The etch step (*Si)GeCl3 + HCl(g) → *SiH + GeCl4(g) (HCl breaking the last Ge-Si back bond; once the site has reacted with 2 Cl2; Ge in place of the reacting Si atom) on Si(100)-(2×1) slab fully Cl-capped at the dimers, one Cl per dimer atom (1.18 nm² cell) was studied in RPBE//r2SCAN+rVV10 (remark: not checked against measurements; includes the strain of a crowded layer), where its adsorption energy before reaction (negative if bound) equals 0.02 eV, its ΔE (separated reactants → separated products) equals -3.69 eV, its ΔE$_{rxn}$ (separated reactants → adsorbed products, before desorption) equals -3.53 eV and its product desorption energy equals -0.15 eV. The reaction H(g) + Cl* → HCl(g) (abstraction by a radical) at a surface Si atom on Cl-terminated Si(001)-(2×1) with a subsurface Ge neighbour (one atom, just below the reaction site) (2.36 nm² cell) was studied in HSE06-D3(BJ)//r2SCAN+rVV10 with a ωB97M-V cluster correction (remark: not checked against measurements), where its adsorption energy before reaction (negative if bound) equals 0.02 eV, its energy of the separated products relative to the separated reactants equals -0.27 eV, its ΔE$_{rxn}$ from the separated reactants to the adsorbed products, prior to desorption equals -0.48 eV and its desorption energy of the gaseous product equals 0.22 eV.